hybrid DFT (HSE06) gives a Cu-on-Hf substitution (Cu_Hf) in ordered Hf₀.₅Zr₀.₅O₂ (space group Pc) (polar orthorhombic phase, Hf and Zr in alternate (001) planes, charge -2, spin 1/2, about C1 symmetry, nucleus: Zr with 7 O at 2.02 to 2.37 Å, 3.62 Å from the atom with the most spin) (remark: hardly checked against measurements for such a metal; the isotropic part is numerically unsure by about 3 MHz; the isotropic part lacks core polarization) an isotropic ⁹¹Zr HFCC of -1.36 MHz.
hybrid DFT (HSE06) gives a Si-on-Zr substitution (Si_Zr) in baddeleyite (zirconia) (charge +1, spin 1/2, about C1 symmetry, nucleus: Zr with 7 O at 2.04 to 2.30 Å, 3.51 Å from the atom with the most spin) (remark: the isotropic part is numerically unsure by about 3 MHz; the isotropic part lacks core polarization) an isotropic ⁹¹Zr HFCC of 2.88 MHz.